Relaxed structures from a DFT study of a regular Al-O bond near the interface of amorphous Al2O3 on monolayer WSe2

They can include metastable forms and reference structures, such as a clean host or a free molecule. Learned potentials proposed many of the starting structures, and made any amorphous part.

A reaction's end (Al64FH9O100Se32W16), relaxed in r2SCAN+rVV10:
222
Lattice="13.1978 0 0 0 11.4296 0 0 0 19.3007" pbc="T T T"
Se 3.866 6.555 1.539
Se 5.521 9.433 1.534
Se 0.59 0.848 1.604
Se 3.863 0.863 1.556
Se 7.182 0.873 1.56
Se 10.481 0.876 1.613
Se 2.208 3.712 1.573
Se 5.523 3.711 1.565
Se 8.822 3.735 1.599
Se 12.103 3.756 1.648
Se 0.555 6.572 1.58
Se 7.179 6.57 1.552
Se 10.473 6.606 1.613
Se 2.214 9.43 1.556
Se 8.83 9.445 1.564
Se 12.119 9.44 1.574
W 3.867 2.764 3.235
W 7.171 2.77 3.245
W 2.223 5.62 3.23
W 5.519 5.624 3.22
W 0.571 8.476 3.236
W 3.875 8.462 3.199
W 7.166 8.48 3.21
W 2.238 11.329 3.242
W 5.519 11.34 3.211
W 8.806 11.337 3.246
W 0.58 2.767 3.267
W 10.459 2.788 3.28
W 8.815 5.641 3.253
W 12.118 5.65 3.284
W 10.471 8.504 3.256
W 12.147 11.327 3.257
Se 10.484 0.843 4.9
Se 0.6 0.857 4.912
Se 3.885 0.859 4.901
Se 7.143 0.858 4.895
Se 2.234 3.725 4.918
Se 5.514 3.725 4.902
Se 8.797 3.746 4.927
Se 12.126 3.732 4.947
Se 0.59 6.576 4.916
Se 3.875 6.57 4.882
Se 7.152 6.592 4.895
Se 10.459 6.606 4.93
Se 2.248 9.406 4.881
Se 5.507 9.429 4.866
Se 8.79 9.426 4.895
Se 12.135 9.431 4.919
F 8.914 1.7 7.229
H 1.393 8.332 7.183
H 1.632 11.374 7.22
H 9.518 6.358 7.391
Al 10.412 0.725 7.636
O 12.21 0.66 7.728
O 6.923 9.032 7.83
O 1.433 10.647 7.828
O 1.405 2.169 7.921
O 9.434 5.565 7.927
H 7.25 8.098 7.892
O 9.587 10.562 7.865
O 1.29 7.779 7.971
O 4.168 7.439 8.088
O 12.02 6.128 8.232
O 6.832 6.181 8.181
O 12.079 9.09 8.221
O 6.676 0.249 8.25
O 7.125 3.387 8.312
O 4.347 1.89 8.379
Al 7.866 10.48 8.444
Al 12.973 2.192 8.491
O 11.729 3.381 8.461
O 4.385 4.67 8.521
Al 5.208 8.857 8.509
O 4.205 10.287 8.563
Al 5.43 3.265 8.718
Al 12.805 7.529 8.675
Al 12.949 10.651 8.665
Al 10.926 4.913 8.831
Al 7.935 4.996 8.814
Al 5.303 6.26 8.926
Al 5.105 0.365 8.959
Al 8.472 2.352 9.001
Al 2.664 7.354 9.002
Al 2.656 1.99 9.06
Al 10.592 9.642 9.078
O 10.121 1.525 9.198
H 10.72 2.342 9.157
Al 2.438 10.292 9.362
O 9.316 3.865 9.493
O 2.192 5.861 9.76
O 5.796 7.988 9.885
O 9.894 8.315 9.921
O 11.568 10.857 9.894
O 2.74 0.478 10.025
O 0.776 10.03 10.017
Al 3.487 4.646 10.126
O 13.155 1.718 10.242
O 2.913 8.657 10.195
O 8.345 10.4 10.155
O 2.474 3.181 10.395
O 7.795 1.685 10.486
O 5.391 3.284 10.515
O 13.181 7.429 10.455
O 10.69 5.554 10.649
O 4.825 5.818 10.649
O 5.158 0.575 10.704
O 7.576 5.054 10.667
Al 0.938 5.992 11.089
Al 11.95 0.681 11.174
Al 9.239 4.504 11.235
Al 8.627 8.931 11.194
O 0.059 4.434 11.262
Al 10.817 7.282 11.311
Al 8.605 0.294 11.41
Al 6.234 1.808 11.445
Al 13.171 9.285 11.416
Al 0.9 2.762 11.515
Al 5.992 4.705 11.573
Al 5.772 7.695 11.568
Al 3.57 0.582 11.663
O 10.263 0.862 11.791
O 11.511 8.843 11.901
O 9.148 7.401 11.97
Al 3.001 8.638 11.988
O 10.434 3.461 12.113
O 6.963 8.899 12.057
Al 11.734 4.692 12.187
O 12.719 10.859 12.294
O 2.049 6.172 12.399
O 3.638 10.326 12.394
O 7.134 0.48 12.506
O 1.899 0.987 12.548
O 1.326 8.837 12.548
O 6.644 3.256 12.626
O 6.452 6.346 12.632
O 9.103 10.048 12.558
O 12.586 1.863 12.674
O 11.722 6.436 12.693
O 4.386 7.771 12.661
O 4.32 1.859 12.792
O 4.551 4.729 13.027
O 1.812 3.441 13.051
O 8.77 5.089 13.119
Al 8.128 6.723 13.151
Al 10.842 9.978 13.183
Al 10.621 1.922 13.264
Al 0.353 0.505 13.508
Al 7.451 9.611 13.644
Al 2.643 5.096 13.672
O 8.773 2.203 13.822
O 12.211 4.246 13.841
Al 5.027 6.424 13.812
Al 2.771 1.936 13.886
Al 5.224 3.161 13.893
Al 7.96 3.749 13.864
O 10.883 0.045 14.142
Al 7.545 0.991 14.12
Al 3.989 10.349 14.127
Al 11.839 7.065 14.321
Al 1.211 8.972 14.291
Al 0.497 3.529 14.358
O 7.951 7.987 14.376
O 10.978 8.658 14.471
O 5.626 9.937 14.616
O 0.541 10.545 14.746
O 3.581 6.164 14.821
O 2.914 9.084 14.85
O 7.968 10.873 14.802
O 3.372 0.43 14.864
O 6.171 1.78 14.918
O 0.985 1.856 14.869
O 3.696 3.171 14.944
O 6.585 4.289 14.851
O 11.02 2.307 15.024
O 1.416 4.908 15.001
O 0.251 7.649 14.966
Al 11.248 4.052 15.362
O 11.15 5.94 15.515
O 5.875 6.923 15.454
Al 10.698 0.644 15.801
O 9.466 4.177 15.972
Al 7.606 7.611 16.119
Al 10.605 8.926 16.209
O 12.843 3.61 16.256
Al 4.419 6.408 16.336
Al 5.811 10.135 16.396
O 9.01 1.191 16.455
Al 3.269 0.505 16.636
O 12.308 0.53 16.606
Al 6.656 4.684 16.554
O 9.444 7.688 16.604
O 9.965 10.463 16.608
Al 0.254 10.577 16.572
Al 8.28 10.913 16.562
Al 6.127 1.752 16.695
Al 0.356 1.867 16.68
Al 3.662 3.461 16.697
Al 0.932 4.819 16.686
Al 9.703 5.917 16.71
Al 3.075 8.949 16.665
Al 0.243 7.809 16.791
O 7.219 9.201 16.824
O 7.801 5.957 16.902
O 12.206 9.065 16.945
Al 9.013 2.816 17.043
O 4.879 4.776 16.986
O 1.398 9.172 17.037
O 4.119 10.37 16.968
O 6.634 0.14 17.088
O 1.574 0.504 17.098
O 4.379 1.859 17.158
O 7.191 3.093 17.258
O 2.06 3.61 17.319
O 3.774 7.58 17.361
O 0.445 6.264 17.476
O 10.558 5.457 18.185
H 11.465 5.785 18.233
O 10.283 2.849 18.253
O 12.875 2.213 18.422
H 11.873 2.385 18.373
H 10.476 3.809 18.416
H 0.067 2.955 18.904

A reaction's end (Al64FH9O100Se32W16), relaxed in HSE06+D3(BJ):
222
Lattice="13.1978 0 0 0 11.4296 0 0 0 19.3007" pbc="T T T"
Se 0.418 0.569 1.538
Se 3.695 0.582 1.524
Se 6.99 0.589 1.516
Se 10.301 0.589 1.536
Se 2.048 3.443 1.532
Se 5.345 3.436 1.528
Se 8.639 3.45 1.543
Se 0.39 6.296 1.536
Se 3.692 6.287 1.514
Se 6.995 6.287 1.518
Se 8.646 9.144 1.506
Se 11.946 9.144 1.518
Se 2.046 9.151 1.526
Se 5.342 9.154 1.512
Se 11.932 3.488 1.6
Se 10.286 6.319 1.571
W 0.412 2.488 3.191
W 3.695 2.485 3.184
W 6.995 2.488 3.185
W 10.284 2.502 3.198
W 2.048 5.347 3.183
W 5.341 5.345 3.177
W 8.633 5.351 3.197
W 11.949 5.384 3.217
W 0.396 8.197 3.181
W 3.7 8.188 3.167
W 6.993 8.197 3.164
W 10.29 8.221 3.192
W 8.625 11.039 3.161
W 11.97 11.039 3.17
W 2.059 11.056 3.186
W 5.347 11.059 3.173
Se 10.293 0.539 4.771
Se 0.409 0.58 4.826
Se 3.707 0.582 4.838
Se 6.995 0.577 4.829
Se 2.055 3.445 4.844
Se 5.344 3.441 4.837
Se 8.628 3.448 4.844
Se 11.962 3.461 4.825
Se 3.698 6.292 4.833
Se 6.979 6.306 4.834
Se 2.059 9.139 4.822
Se 5.341 9.148 4.817
Se 8.625 9.148 4.824
Se 11.953 9.154 4.838
Se 0.414 6.305 4.856
Se 10.279 6.324 4.852
F 10.43 2.298 6.845
H 1.478 8.275 7.186
H 1.685 11.346 7.21
H 9.553 6.329 7.448
Al 10.47 0.678 7.499
H 11.237 3.17 7.697
O 9.747 10.409 7.704
O 12.25 0.717 7.815
H 7.476 8.57 7.756
O 7.003 9.411 7.825
O 1.471 10.677 7.866
O 1.433 2.243 7.962
O 9.502 5.55 8.001
O 1.38 7.777 8.007
O 4.275 7.567 8.11
O 6.915 6.188 8.182
O 6.619 0.468 8.338
O 12.178 9.131 8.297
O 4.335 2.009 8.432
O 7.15 3.448 8.389
O 11.859 3.526 8.386
O 12.072 6.202 8.364
O 9.104 1.1 8.489
Al 13.031 2.195 8.544
Al 5.356 9.008 8.508
Al 8.07 10.967 8.456
O 4.453 4.786 8.555
O 4.242 10.365 8.619
Al 12.909 7.59 8.748
Al 12.99 10.698 8.714
Al 5.443 3.353 8.759
Al 7.984 5.031 8.857
Al 5.406 6.377 8.922
Al 5.074 0.472 9.021
Al 10.961 5.03 8.964
Al 2.784 7.424 9.037
Al 2.671 2.089 9.11
Al 10.631 9.681 9.056
Al 8.348 2.43 9.219
Al 2.487 10.359 9.388
O 9.434 3.802 9.58
O 2.324 5.943 9.838
O 5.941 8.078 9.85
O 11.554 10.974 9.884
O 2.769 0.558 10.045
O 9.957 8.382 9.959
O 0.819 10.133 10.07
Al 3.622 4.708 10.191
O 2.96 8.738 10.23
O 8.434 10.526 10.165
O 13.17 1.836 10.284
O 2.506 3.279 10.436
O 0.101 7.514 10.512
O 5.345 3.426 10.569
O 7.782 1.825 10.731
O 7.656 5.07 10.69
O 10.705 5.625 10.705
O 4.946 5.96 10.669
O 5.156 0.677 10.764
Al 1.043 6.074 11.128
Al 11.997 0.747 11.2
Al 8.652 9.034 11.17
O 0.108 4.538 11.287
Al 9.292 4.54 11.304
Al 10.826 7.381 11.347
Al 8.625 0.357 11.484
Al 5.819 7.747 11.529
Al 0.036 9.342 11.451
Al 6.179 1.869 11.599
Al 0.951 2.871 11.553
Al 6.06 4.801 11.609
Al 3.582 0.666 11.69
O 10.296 1.01 11.725
O 11.57 8.923 11.925
O 9.172 7.509 11.987
Al 3.057 8.734 12.014
O 6.998 8.974 12.045
O 10.508 3.567 12.2
Al 11.8 4.795 12.24
O 12.763 10.939 12.31
O 3.664 10.422 12.426
O 2.097 6.264 12.467
O 9.146 10.153 12.55
O 7.13 0.47 12.604
O 1.954 1.097 12.566
O 6.501 6.426 12.643
O 1.386 8.925 12.578
O 12.635 1.937 12.694
O 6.663 3.354 12.677
O 11.741 6.531 12.716
O 4.451 7.867 12.653
O 4.398 1.95 12.817
O 1.872 3.535 13.083
O 4.59 4.835 13.052
O 8.79 5.18 13.131
Al 8.16 6.828 13.162
Al 10.875 10.058 13.186
Al 10.665 2.004 13.263
Al 0.412 0.596 13.51
Al 7.454 9.738 13.618
Al 2.712 5.191 13.713
O 8.805 2.278 13.806
Al 5.075 6.537 13.816
Al 2.833 2.04 13.905
Al 5.282 3.287 13.944
Al 8.013 3.836 13.906
O 12.303 4.347 13.872
O 10.883 0.153 14.108
Al 4.028 10.451 14.148
Al 7.596 1.069 14.176
Al 11.874 7.171 14.329
Al 1.263 9.061 14.311
Al 0.575 3.628 14.4
O 7.977 8.102 14.369
O 11.023 8.766 14.483
O 5.661 10.039 14.627
O 0.592 10.637 14.742
O 3.645 6.274 14.841
O 8.011 10.937 14.828
O 3.421 0.536 14.874
O 1.042 1.943 14.875
O 6.632 4.384 14.878
O 2.963 9.181 14.862
O 6.228 1.883 14.952
O 11.062 2.398 15.024
O 3.752 3.27 14.97
O 1.498 4.994 15.043
O 0.285 7.746 14.969
Al 11.302 4.14 15.36
O 11.179 6.025 15.49
O 5.931 7.024 15.457
Al 10.725 0.732 15.781
O 9.489 4.261 15.925
Al 7.651 7.717 16.106
Al 10.649 9.028 16.217
O 12.915 3.687 16.263
Al 4.487 6.511 16.348
O 9.034 1.279 16.421
Al 5.86 10.234 16.398
Al 3.313 0.606 16.642
O 12.342 0.598 16.566
Al 0.378 1.922 16.649
Al 6.717 4.781 16.573
O 9.492 7.784 16.59
O 10.011 10.565 16.619
Al 0.299 10.657 16.56
Al 8.321 10.99 16.573
Al 6.178 1.847 16.72
Al 3.727 3.571 16.726
Al 0.996 4.908 16.719
Al 9.742 6.01 16.678
Al 3.126 9.045 16.671
Al 0.282 7.901 16.788
O 7.26 9.294 16.84
O 7.858 6.059 16.892
O 12.253 9.161 16.945
Al 9.061 2.902 17.012
O 4.948 4.882 17.002
O 1.444 9.256 17.024
O 4.165 10.471 16.966
O 6.682 0.231 17.104
O 1.613 0.588 17.086
O 4.426 1.956 17.173
O 7.248 3.187 17.271
O 2.155 3.766 17.377
O 3.838 7.686 17.363
O 0.467 6.357 17.469
O 10.64 5.522 18.11
H 11.544 5.849 18.137
O 10.343 2.928 18.197
O 12.952 2.245 18.398
H 11.97 2.456 18.375
H 10.542 3.882 18.356
H 0.202 2.913 18.928

A reaction's end (Al64FH9O100Se32W16), relaxed in HSE06+D3(BJ):
222
Lattice="13.1978 0 0 0 11.4296 0 0 0 19.3007" pbc="T T T"
Se 0.565 0.818 1.643
Se 3.843 0.831 1.603
Se 7.159 0.839 1.611
Se 2.188 3.68 1.617
Se 5.502 3.678 1.613
Se 8.8 3.699 1.644
Se 0.533 6.538 1.623
Se 3.845 6.525 1.586
Se 7.155 6.538 1.599
Se 2.192 9.398 1.602
Se 5.499 9.401 1.585
Se 8.806 9.413 1.613
Se 12.096 9.408 1.618
Se 10.455 0.843 1.66
Se 12.082 3.719 1.686
Se 10.45 6.571 1.655
W 3.852 8.431 3.234
W 7.143 8.447 3.246
W 5.496 11.308 3.248
W 0.557 2.735 3.295
W 3.845 2.732 3.267
W 7.149 2.737 3.28
W 10.438 2.756 3.311
W 2.201 5.588 3.26
W 5.497 5.592 3.254
W 8.792 5.607 3.283
W 12.096 5.615 3.311
W 0.548 8.444 3.265
W 10.448 8.47 3.286
W 2.214 11.299 3.271
W 8.783 11.304 3.283
W 12.124 11.296 3.287
Se 0.578 0.825 4.925
Se 3.861 0.826 4.918
Se 7.12 0.825 4.917
Se 10.464 0.811 4.918
Se 2.211 3.694 4.935
Se 5.491 3.692 4.92
Se 8.776 3.714 4.943
Se 0.567 6.544 4.93
Se 3.851 6.538 4.901
Se 7.13 6.557 4.913
Se 10.436 6.573 4.942
Se 2.221 9.376 4.898
Se 5.484 9.395 4.888
Se 8.771 9.392 4.916
Se 12.112 9.398 4.933
Se 12.106 3.7 4.959
F 8.901 1.677 7.245
H 1.391 8.323 7.183
H 1.618 11.388 7.237
H 9.518 6.343 7.388
Al 10.412 0.719 7.648
O 12.21 0.67 7.733
O 1.426 10.659 7.837
O 1.403 2.174 7.929
O 9.434 5.567 7.939
H 7.238 8.085 7.926
O 6.923 9.018 7.861
O 9.588 10.56 7.875
O 1.288 7.784 7.976
O 4.166 7.437 8.094
O 6.833 6.188 8.205
O 12.01 6.152 8.243
O 12.082 9.104 8.236
O 6.652 0.21 8.259
O 7.138 3.394 8.315
O 4.352 1.892 8.378
Al 12.974 2.202 8.499
O 11.744 3.403 8.474
O 4.39 4.662 8.51
Al 5.2 8.857 8.519
Al 7.865 10.474 8.455
O 4.195 10.283 8.569
Al 5.44 3.264 8.716
Al 12.805 7.543 8.686
Al 12.947 10.665 8.674
Al 10.931 4.929 8.841
Al 7.936 5.003 8.828
Al 5.3 6.258 8.936
Al 5.091 0.361 8.965
Al 8.493 2.372 9.002
Al 2.663 7.364 9.006
Al 2.66 1.997 9.057
H 10.742 2.376 9.122
Al 10.596 9.655 9.09
O 10.144 1.562 9.184
Al 2.434 10.301 9.363
O 9.324 3.882 9.508
O 2.187 5.87 9.752
O 5.767 7.984 9.897
O 9.918 8.324 9.934
O 11.568 10.877 9.897
O 2.754 0.486 10.018
O 0.775 10.049 10.023
Al 3.474 4.653 10.099
O 13.16 1.729 10.244
O 2.904 8.668 10.193
O 8.377 10.4 10.155
O 2.479 3.19 10.384
O 7.813 1.671 10.462
O 5.419 3.269 10.503
O 13.19 7.436 10.46
O 4.81 5.79 10.637
O 5.163 0.58 10.707
O 7.579 5.056 10.672
O 10.7 5.565 10.657
Al 0.945 5.998 11.091
Al 11.956 0.698 11.175
Al 9.246 4.528 11.243
Al 8.664 8.942 11.2
O 0.067 4.443 11.266
Al 10.834 7.291 11.317
Al 8.626 0.302 11.4
Al 6.258 1.808 11.416
Al 13.179 9.297 11.416
Al 0.905 2.767 11.514
Al 5.986 4.701 11.556
Al 5.789 7.734 11.578
Al 3.576 0.6 11.656
O 10.271 0.886 11.784
O 11.528 8.851 11.904
O 9.164 7.409 11.97
Al 3.008 8.659 11.981
O 6.993 8.919 12.043
O 10.436 3.484 12.125
Al 11.743 4.702 12.189
O 12.714 10.869 12.295
O 2.06 6.17 12.391
O 3.638 10.344 12.383
O 7.155 0.489 12.484
O 1.895 1.008 12.53
O 1.335 8.849 12.54
O 6.648 3.248 12.606
O 6.452 6.369 12.608
O 4.393 7.788 12.646
O 9.129 10.063 12.555
O 12.589 1.873 12.663
O 11.734 6.444 12.694
O 4.311 1.871 12.783
O 1.818 3.45 13.043
O 4.57 4.732 13.01
O 8.757 5.103 13.104
Al 8.123 6.737 13.132
Al 10.87 10 13.175
Al 10.628 1.94 13.258
Al 0.357 0.525 13.496
Al 7.477 9.631 13.626
Al 2.652 5.099 13.661
O 8.778 2.219 13.816
Al 7.953 3.753 13.828
O 12.223 4.253 13.838
Al 5.033 6.423 13.784
Al 2.772 1.952 13.866
Al 5.226 3.162 13.869
O 10.893 0.068 14.128
Al 7.548 1.01 14.094
Al 3.994 10.372 14.11
Al 11.848 7.084 14.313
Al 1.219 8.992 14.278
Al 0.509 3.542 14.352
O 7.957 8.004 14.351
O 10.997 8.68 14.46
O 5.632 9.967 14.586
O 0.551 10.564 14.726
O 3.37 0.448 14.841
O 6.593 4.292 14.82
O 3.595 6.168 14.796
O 2.922 9.104 14.824
O 7.973 10.897 14.781
O 6.176 1.79 14.891
O 0.985 1.866 14.851
O 3.702 3.184 14.922
O 0.259 7.671 14.946
O 11.028 2.322 15.017
O 1.428 4.918 14.986
Al 11.262 4.067 15.353
O 5.889 6.924 15.417
O 11.165 5.956 15.502
Al 10.704 0.657 15.784
O 9.496 4.195 15.972
Al 7.619 7.629 16.089
O 12.867 3.619 16.245
Al 10.618 8.942 16.192
Al 4.438 6.422 16.304
O 9.029 1.204 16.45
Al 5.825 10.163 16.358
Al 6.673 4.702 16.514
Al 0.266 10.591 16.545
Al 8.29 10.934 16.536
Al 3.275 0.528 16.607
O 12.314 0.534 16.585
O 9.454 7.705 16.575
Al 3.09 8.97 16.633
O 9.97 10.475 16.583
Al 6.139 1.772 16.664
Al 0.347 1.87 16.656
Al 3.682 3.484 16.672
Al 0.954 4.836 16.672
Al 9.715 5.934 16.694
Al 0.256 7.827 16.766
O 7.224 9.221 16.788
O 7.814 5.975 16.863
O 12.221 9.082 16.928
O 4.131 10.394 16.931
Al 9.028 2.832 17.027
O 4.901 4.794 16.955
O 1.413 9.19 17.004
O 6.647 0.161 17.061
O 1.58 0.525 17.073
O 4.391 1.877 17.128
O 7.205 3.11 17.222
O 2.099 3.662 17.315
O 3.799 7.604 17.315
O 0.466 6.286 17.447
O 10.548 5.495 18.182
H 11.453 5.812 18.23
O 10.271 2.874 18.26
O 12.875 2.215 18.409
H 11.884 2.398 18.375
H 10.457 3.83 18.42
H 0.083 2.926 18.914
